DFT results

1. CuAlSeS (space group I212121), Cu vacancy: DD-RSH-CAM acceptor ionization energy (0/-1) 0.15 eV, (0/-1) CTL below the CBM 3.20 eV